DFT results

According to RPBE, F interstitial at the coincidence-site-lattice interface between IrAl(110) and O-terminated α-SiO2(0001) (quartz) (area per solute 1.27 nm², supercell with 10:6 surface cells, rotation angle 0°, in-plane strains in SiO2 of 1.4% and -0.6%) (remark: not checked against measurements; an idealized interface, with no sites tried inside the SiO2; the partner has distorted) has an E_seg at the most stable site, relative to a bulk IrAl interstitial site (negative = bound) of -5.24 eV.